Calculated properties

Calculations on the interface between Mo (110) and MoN (0001) with r2SCAN+rVV10 yield a work of separation of 4.98 J m⁻², a work of adhesion (lesser of the work of separation and twice the metal surface energy) of 4.98 J m⁻², a wetting angle θ of 61.4 deg and a vertical distance across the interface of 0.983 Å.